Simulation summary

At the PBEsol level, mu-Nb6Fe7 (R-3m) shows a DOS near E_F (about ±0.4 eV) of 1.195 states/eV per atom, a spin polarisation in the vicinity of the Fermi level of -7.11 % and a maximum local spin moment of 1.258 Bohr magnetons. At the r2SCAN+D3(BJ) level, Nb4Mo2Si3Ge (Amm2) shows a DOS near E_F (about ±0.4 eV) of 0.578 states/eV per atom.